First-principles data

Formula, Symmetry, System, Theory, Result
α-elemental tin, -, "+4.5% biaxial strain in the (001) plane, other dimensions held", WC, mean density of states in a window of roughly ±0.2 eV centred on EF 0.136 states/eV per atom
C11b Cr2Al, I4/mmm, -1% uniaxial strain along [100], HSE12, mean density of states in a window of roughly ±0.2 eV centred on EF 0.376 states/eV per atom; average band velocity magnitude at EF 5.853 10⁵ m/s; strain energy 1.520 meV atom⁻¹; uniaxial stress σ (positive in tension) -4.032 GPa
Ti4In3, P6/mmm, -, DFT-LDA, mean density of states in a window of roughly ±0.2 eV centred on EF 0.531 states/eV per atom
HfZr2Ru3, P4/mmm, -, MS2, mean density of states in a window of roughly ±0.2 eV centred on EF 0.247 states/eV per atom